Crystal, Space group, Method, Quadrupole coupling size (Hg) [MHz], Highest NQR line (Hg) [MHz]
HgBaK2Sb2, Pmc21, r2SCAN+rVV10, 142, 75.8